Computed values

Crystal, Symmetry, System, Functional, Remark, Electron effective mass [mₑ]
In₄P₃As, "Amm2, orthorhombic", -, LDA, -, 0.03
Ga₄P₂AsSb, "Pmm2, orthorhombic", -, GGA-PBEsol, -, 0.06
Li2TaNbO6, R-3, at 8 GPa, GGA-PBEsol, -, 0.63
yttrium gallium aluminum nitride (YGa₂Al₃N₆), "Cm, monoclinic", -, GGA-PBE, -, 0.24
magnesium cadmium zinc oxide (Mg₂CdZn₃O₆), "Cm, monoclinic", -, r²SCAN, -, 0.25
TiAlSnLaO₆, "F4̄3m, cubic", -, GGA-PBE, doubtful, 1.50
GeSi2N4, Cc, -2% uniaxial strain along [001], GGA-PBEsol, -, 0.52
ZrPtS4, P2/m, +1.5% uniaxial strain along [010], vdW-DF-C09, -, 0.44
lead aluminum titanium oxide (PbAl₂TiO₆), "P4/mmm, tetragonal", -, SCAN, doubtful, 1.20
ZnMg₃S₃Se, "Pm, monoclinic", -, GGA-PBEsol, -, 0.21
wurtzite aluminum phosphide, "P6₃mc, hexagonal", -, LDA, -, 0.31
hafnium zirconium oxide (HfZr₃O₈), "Pmm2, orthorhombic", +3% biaxial strain parallel to (001), GGA-PBE, -, 0.79